{"formula": "KF (110)", "sg": "Fm3̄m, cubic", "case": "d_slab = 5.6 Å", "xc": "GGA-PBE", "remark": "doubtful: it includes the strain energy of another functional's geometry", "surface energy [J/m²]": 0.4}
{"formula": "galena (PbS)", "sg": "Fm-3m", "case": "(001) surface, 11.9 Å film", "xc": "GGA-PBE", "remark": "doubtful: it includes the strain energy of another functional's geometry", "surface energy [J/m²]": 0.2}
{"formula": "HfZrO₄ (001)", "sg": "P2₁, monoclinic", "case": "d_slab = 10.6 Å", "xc": "MACE-MPA-0 (machine-learned potential)", "remark": "doubtful: the cells may differ in a second way, such as a distortion that only some of them made, so their differences needn't come from the stated change", "surface energy [J/m²]": 2.3}
{"formula": "NiMn", "sg": "R-3m", "case": "(10-10) surface, 6.3 Å film", "xc": "GGA-PBEsol", "remark": "doubtful", "surface energy [J/m²]": 3.1}
{"formula": "YAl₂N₃ (110)", "sg": "Cmc2₁, orthorhombic", "case": "d_slab = 5.0 Å", "xc": "GGA-PBE", "remark": "doubtful: it includes the strain energy of another functional's geometry", "surface energy [J/m²]": 1.5}
{"formula": "pseudobrookite MgTi₂O₅ (001)", "case": "d_slab = 15.2 Å", "xc": "GGA-PBEsol", "remark": "doubtful: it includes the strain energy of another functional's geometry", "surface energy [J/m²]": 1.3}
{"formula": "zinc-blende GaN", "sg": "F-43m", "case": "(110) surface, 7.9 Å film", "xc": "GGA-PBEsol", "surface energy [J/m²]": 2.0}
{"formula": "ZrCo₆Ge₆ (101̄1)", "sg": "P6/mmm, hexagonal", "case": "d_slab = 7.6 Å", "xc": "GGA-PBE", "surface energy [J/m²]": 1.5}
{"formula": "HfSiO₄ (010)", "sg": "Cmmm, orthorhombic", "case": "d_slab = 9.8 Å", "xc": "GGA-PBE", "surface energy [J/m²]": 1.3}
{"formula": "WC-type NbN", "sg": "P-6m2", "case": "(11-20) surface, 8.9 Å film", "xc": "GGA-PBE", "surface energy [J/m²]": 2.8}
{"formula": "hcp Au (0001)", "sg": "P6₃/mmc, hexagonal", "case": "d_slab = 12.2 Å", "lab value": "Au (Fm-3m): mean surface energy 1.37 J/m² (in ultra high vacuum or helium)", "xc": "r2SCAN meta-GGA", "remark": "doubtful: it includes the strain energy of another functional's geometry", "surface energy [J/m²]": 0.8}
{"formula": "β-Sn₃N₄ (0001)", "sg": "P6₃/m, hexagonal", "case": "d_slab = 6.9 Å", "xc": "GGA-PBE", "surface energy [J/m²]": 1.5}
{"formula": "CoTe2", "sg": "Pnnm", "case": "(010) surface, 15.5 Å film", "xc": "GGA-PBE", "remark": "doubtful: it includes the strain energy of another functional's geometry", "surface energy [J/m²]": 0.2}
{"formula": "ω-Zr (0001)", "sg": "P6/mmm, hexagonal", "case": "d_slab = 11.4 Å", "lab value": "Zr (α (hcp), P63/mmc): mean surface energy 1.9 J/m²", "xc": "rVV10", "remark": "doubtful: it includes the strain energy of another functional's geometry", "surface energy [J/m²]": 2.2}
{"formula": "Cr₂PAs (100)", "sg": "Pmn2₁, orthorhombic", "case": "d_slab = 6.2 Å", "xc": "PET-OMat-S (machine-learned potential)", "surface energy [J/m²]": 1.5}
{"formula": "2H-Ag (112̄0)", "case": "d_slab = 4.4 Å", "lab value": "Ag (Fm-3m): mean surface energy 1.14 J/m² (crystal-vapor)", "xc": "PET-OMat-S (machine-learned potential)", "surface energy [J/m²]": 0.8}
{"formula": "211 MAX phase V₂AlC (101̄0)", "case": "d_slab = 7.6 Å", "xc": "MACE-MPA-0 (machine-learned potential)", "surface energy [J/m²]": 3.0}
{"formula": "TaNbC₂ (010)", "sg": "R3̄m, rhombohedral", "case": "d_slab = 9.4 Å", "xc": "PET-OMat-S (machine-learned potential)", "surface energy [J/m²]": 2.8}
{"formula": "TiNiSi₂ (100)", "sg": "Pmmn, orthorhombic", "case": "d_slab = 3.8 Å", "xc": "GGA-PBEsol", "surface energy [J/m²]": 1.6}
{"formula": "baddeleyite-type TiO₂ (001)", "sg": "P2₁/c, monoclinic", "case": "d_slab = 7.5 Å", "lab value": "TiO2 (rutile, P42/mnm): mean surface energy 2.2 J/m² (anhydrous surface)", "xc": "GGA-PBE", "surface energy [J/m²]": 0.5}
{"formula": "NbTaSi₂ (010)", "sg": "Amm2, orthorhombic", "case": "d_slab = 4.9 Å", "xc": "GGA-PBE", "surface energy [J/m²]": 2.1}
{"formula": "ZnO", "sg": "F-43m", "case": "(110) surface, 6.5 Å film", "xc": "rigid-ion Morse (force field)", "surface energy [J/m²]": 1.3}
{"formula": "HfZrAu4", "sg": "C2/m", "case": "(100) surface, 4.4 Å film", "xc": "GGA-PBE", "remark": "doubtful: it includes the strain energy of another functional's geometry", "surface energy [J/m²]": 1.5}
{"formula": "Ga₂AlAsSb₂ (112̄0)", "sg": "P3m1, trigonal", "case": "d_slab = 8.5 Å", "xc": "GGA-PBE", "remark": "doubtful: it includes the strain energy of another functional's geometry", "surface energy [J/m²]": 0.5}